Crystal & System & Theory & Remark & Result \\
\hline
acid-hydrolytic rupture of the Si–N linkage of SiF3-NHSiH3 (a molecular model of silicon nitride) by H3O⁺ in aqueous media & microsolvated with 1 extra H2O, 1 mol·L⁻¹ etchant, associative (via adduct) & PBE0-D3(BJ)/SMD//B3LYP-D4 & this method missed its lab check; with so few waters the separated reactants lie too high, so the etchant seems too reactive & G_rel of the reactant complex (RC) at 25 °C, with the infinitely separated reactants set to zero 29.5 kJ/mol; Gibbs energy of activation Δ‡G for TS1 measured from the isolated reactants (formation of the Si-O bond, 25 °C) 55.3 kJ/mol; Gibbs energy change from the separated reactants to the first intermediate (adduct) at 25 °C 10.1 kJ/mol; ΔG‡(TS2, H transfer) measured from the separated reactants at 25 °C 30.1 kJ/mol; free energy of intermediate 2 (an adduct) with respect to the isolated reactants at 25 °C 15.6 kJ/mol; TS3 free energy relative to infinitely separated reactants (Si–N scission with 2 H transfers, T = 25 °C) 46.4 kJ/mol \\
rupture of the Si–N linkage of Si(OH)3–NHSiH3 (a molecular model of silicon nitride) on reaction with the F⁻ ion in water & plus 6 explicit H2O, etchant conc. 1 M, proceeding associatively & PBE0-D3(BJ)/SMD//B3LYP-D4 & this method missed its lab check & G_rel of the reactant complex (RC) at 25 °C, with the infinitely separated reactants set to zero -0.1 kJ/mol; Gibbs energy of activation Δ‡G for TS1 measured from the isolated reactants (formation of the Si-F bond, 25 °C) 35.9 kJ/mol; Gibbs energy change from the separated reactants to the first intermediate (adduct) at 25 °C 24.0 kJ/mol; ΔG‡(TS2, H transfer) measured from the separated reactants at 25 °C 43.3 kJ/mol; free energy of intermediate 2 (an adduct) with respect to the isolated reactants at 25 °C 40.5 kJ/mol; G(INT3, adduct) − G(separated reactants) at 25 °C 29.2 kJ/mol \\
the aqueous cleavage of the Sn-N bond of Sn(OH)3-NHSn(OH)3 (a cluster model of the oxidised surface of a nitride of Sn) by OH⁻ & 3 further explicit waters, etchant at 1 mol/L, hydrolysis & ωB97M-V/SMD//B3LYP-D4 & this method missed its lab check; includes the metal's uptake of water; the metal may hold too few waters; forms with a further bridge, which can be much lower, were left out & G_rel of the reactant complex (RC) at 25 °C, with the infinitely separated reactants set to zero -157.0 kJ/mol; Gibbs free energy of activation for Sn–N bond cleavage at 25 °C relative to the separated reactants -93.9 kJ/mol; relative Gibbs energy of the post-reaction complex (25 °C, separated reactants as zero) -157.3 kJ/mol \\
silicon nitride Si-N scission by HF2⁻ with NH4⁺ (aqueous, cluster model Si(NH2)2(OH)-N(SiH3)2) & 1 M pre-complexed etchant, +3 explicit H2O, associative route & ωB97M-V/SMD//B3LYP-D4 & this method missed its lab check & G_rel of the reactant complex (RC) at 25 °C, with the infinitely separated reactants set to zero 7.8 kJ/mol; Gibbs energy of activation Δ‡G for TS1 measured from the isolated reactants (formation of the Si-F bond, 25 °C) 32.1 kJ/mol; Gibbs energy change from the separated reactants to the first intermediate (adduct) at 25 °C -24.2 kJ/mol; relative Gibbs energy of TS2 (2 H transfers, 25 °C, separated reactants = 0) 24.5 kJ/mol; free energy of intermediate 2 (an adduct) with respect to the isolated reactants at 25 °C -21.1 kJ/mol; ΔG‡ for Si-F bond formation via TS3 measured from the separated reactants at 25 °C 17.8 kJ/mol \\
Si-H bond scission in Si(SiH3)(OH)2-H by HF plus H3O⁺ in aqueous solution (model of silicon) & 1 M pre-complexed etchant, +3 explicit H2O, associative route & r2SCAN-D4/SMD//B3LYP-D4 & this method missed its lab check & G_rel of the reactant complex (RC) at 25 °C, with the infinitely separated reactants set to zero 18.0 kJ/mol; G(TS1) − ΣG(isolated reactants) at 25 °C (Si–F bond formation and 3 H transfers) 46.7 kJ/mol; Gibbs free energy of the intermediate (adduct) relative to the separated reactants at 25 °C 11.8 kJ/mol; G(TS2) − G(separated reactants) for Si–H cleavage with 2 H transfers at 25 °C 49.5 kJ/mol; relative Gibbs energy of the post-reaction complex (25 °C, separated reactants as zero) -91.5 kJ/mol \\
aqueous-phase hydrolysis of the In-N linkage by H3O⁺ in the InCl2(H2O)-NHIn(OH)2(H2O) cluster representing InN & extra explicit H2O: 3, etchant: 1 mol/L, reaction type: hydrolysis & PBE0-D3(BJ)/SMD//B3LYP-D4 & this method missed its lab check; includes the metal's uptake of water; the metal may hold too few waters; forms with a further bridge, which can be much lower, were left out & G_rel of the reactant complex (RC) at 25 °C, with the infinitely separated reactants set to zero -37.7 kJ/mol; G_rel(TS) referenced to separated reactants, In-N bond cleavage plus H transfer, 25 °C 27.8 kJ/mol; relative Gibbs energy of the post-reaction complex (25 °C, separated reactants as zero) -53.1 kJ/mol \\
HCl-induced indium–oxygen bond cleavage in [In(OH)3–OSi(OH)3]⁻ (a molecular model of indium silicate) in aqueous medium & microsolvated by 3 additional H2O, c(preassociated etchant) = 1 mol/L, entering ligand first adds to the metal center & LC-ωPBE-D3(BJ)/SMD//B3LYP-D4 & this method missed its lab check; includes the metal's uptake of water; the metal may hold too few waters; forms with a further bridge, which can be much lower, were left out & G_rel of the reactant complex (RC) at 25 °C, with the infinitely separated reactants set to zero -55.0 kJ/mol; relative Gibbs energy of TS2 (2 H transfers, 25 °C, separated reactants = 0) -44.9 kJ/mol \\
aqueous Si-O scission with HF as the etching species (SiF3-OSi(OH)3 cluster for SiO2) & plus 4 explicit H2O, etchant conc. 1 M, proceeding associatively & PBE0-D3(BJ)/SMD//B3LYP-D4 & this method missed its lab check & G_rel of the reactant complex (RC) at 25 °C, with the infinitely separated reactants set to zero 12.0 kJ/mol; G_rel of the Si–F bond-forming, H-transfer transition state TS1 (25 °C, zero at separated reactants) 23.4 kJ/mol; Gibbs energy change from the separated reactants to the first intermediate (adduct) at 25 °C -10.3 kJ/mol; free energy of the second transition state (formation of the Si–O bond) relative to the isolated reactants at 25 °C 19.4 kJ/mol; free energy of intermediate 2 (an adduct) with respect to the isolated reactants at 25 °C 10.1 kJ/mol; G(INT3, adduct) − G(separated reactants) at 25 °C 1.4 kJ/mol \\